Crystal, Space group, Theory, Bulk modulus K [GPa]
cubic Au4Pb4BiSb3, "P-43m, cubic", GGA-PBEsol, 72
monoclinic Nb5Hf, "C2/m, monoclinic", PET-OMAD-S (machine-learned potential), 133
monoclinic MgHg2ZnTe3S, "Cm, monoclinic", GGA-PBEsol, 46
rhombohedral CaGa2As2, "R-3m, rhombohedral", GGA-PBEsol, 60
orthorhombic Br4ICl3, "Imm2, orthorhombic", r2SCAN+D3(BJ), 11
monoclinic CaMg2In2N4, "Cm, monoclinic", GGA-PBEsol, 104
cubic NbRu2Cu, "Fm-3m, cubic", GGA-PBEsol, 249
rhombohedral CrAl3Ga, "R-3m, rhombohedral", GGA-PBEsol, 95
tetragonal Ti4Ni4In2SbAs, "I-4, tetragonal", GGA-PBEsol, 140
CaAl2As2, R-3m, SevenNet-0 (machine-learned potential), 52
Ta2Nb2CN3, Amm2, MACE-MPA-0 (machine-learned potential), 352
tetragonal Mg3Y2Hf, "P4/mmm, tetragonal", GGA-PBEsol, 51